- TiSi2 (Cmcm), Ar trapped at a vacancy of Si, the lowest of the inequivalent Si sites, Ar next to 4 Ti and 8 Si: r2SCAN+rVV10 on rescaled r2SCAN geometries (remark: not checked against measurements; the lowest interstitial has a host atom off its site, which may take a high barrier to reach; the small cell strains the interstitial, raising its energy; includes the vacancy's move to another kind of site) binding energy of interstitial Ar to the vacancy (positive if they attract, without zero-point energy) 4.69 eV, binding energy of interstitial Ar to the vacancy (positive if they attract, with zero-point energy from r2SCAN) 4.70 eV
- Ta (Im-3m, #229), Ar bound to a monovacancy, Ar adjacent to 9 Ta: r2SCAN+rVV10 on rescaled r2SCAN geometries (remark: not checked against measurements) binding energy of interstitial Ar to the vacancy (positive if they attract, without zero-point energy) 4.48 eV, binding energy of interstitial Ar to the vacancy (positive if they attract, with zero-point energy from r2SCAN) 4.51 eV
- TaC (Fm-3m, #225), Ar bound to the Ta vacancy, Ar coordination: 6 C + 12 Ta: RPBE on rescaled r2SCAN geometries (remark: not checked against measurements; the small cell strains the interstitial, raising its energy) binding energy of interstitial Ar to the vacancy (positive if they attract, without zero-point energy) 6.05 eV, binding energy of interstitial Ar to the vacancy (positive if they attract, with zero-point energy from r2SCAN) 6.04 eV
- Ti2AlC (P63/mmc), Ar trapped at a vacancy of Al, Ar next to 6 Ti and 6 Al: r2SCAN (remark: not checked against measurements) binding energy of interstitial Ar to the vacancy (positive if they attract, without zero-point energy) 3.69 eV, binding energy of interstitial Ar to the vacancy (positive if they attract, with zero-point energy) 3.71 eV